Simulation summary

With HSE, we obtain for Sr vacancy in SrGe2P2 [P42mc] (site 2a at 0 0 0) a transition level above valence band (0/-1) of 0.01 eV, a transition level below conduction band (0/-1) of 1.11 eV, a transition level above valence band (-1/-2) of 0.05 eV and a transition level below conduction band (-1/-2) of 1.07 eV. Calculations on the (110) surface of BiMg2O2(PO4) [Cmcm] (ending in MgO over 2 O) with r²SCAN yield a surface energy of 1.05 J/m2. With r²SCAN, we obtain for the (100) surface of KGdPdO3 [C2/m] (ending in O over GdO) an outer atoms move out from slab middle (O) of -0.04 Å. With r2SCAN+rVV10 with HSE06 band edges, we obtain for interstitial As in InAlAs2 [R3m] a unpaired electrons (charge +1) of 0.00, a unpaired electrons (charge 0) of 1 and a unpaired electrons (charge -1) of 0.00. With r2SCAN+rVV10, we obtain for a random alloy of CdSe0.257S0.743 [F-43m] a formation energy of -0.77 eV/atom. With r2SCAN with HSE06 band edges, we obtain for substitutional Ag on the Hg site (AgHg) in Hg₂P₂O₇·2H₂O [P1̄] (site 2i at 0.19 0.23 0.02) a transition level above valence band (+1/0) of 0.69 eV, a transition level below conduction band (+1/0) of 3.08 eV, a transition level above valence band (0/-1) of 1.93 eV and a transition level below conduction band (0/-1) of 1.84 eV. Calculations on substitutional C on the Al site adjacent to substitutional C on the Al site (CAl–CAl) in alpha-Al₂O₃ [R3̄c] with HSE yield a binding energy (positive if they attract) (Fermi level at the valence band's top) of 0.05 eV. With r²SCAN, we obtain for a random alloy of SrSi0.625Ge0.375O3 [C2/c] a volume of 15.3 Å³/atom. With HSE, we obtain for a (0 1 1) slab of Nb₃NaO₈ [Ibam] (terminated by O over O and 2 O, from the bulk band edges) an ionization potential of 8.45 eV. Calculations on substitutional C on the O site adjacent to substitutional W on the Hf site (CO–WHf) in monoclinic HfO₂ [P2₁/c] with PBE0 (remark: the host may rearrange around C_O–W_Hf(+4); C_O–W_Hf can rearrange into a lower defect) yield a binding energy (positive if they attract) (C_O(+3) + W_Hf(+1) → C_O–W_Hf(+4)) of 0.45 eV. With RPA+ on r2SCAN's orbitals, we obtain for B diffusing interstitially in β-Si₃N₄ (charge state +1) (remark: this method missed its lab check) a migration barrier (along [0 0 1]) of 0.91 eV. With r²SCAN, we obtain for the (011) surface of La3Mn4Sn4 [Immm] (ending in La over Mn, Sn, Sn and Mn) a moment within spheres of topmost atoms (Mn) of 4.15 μB.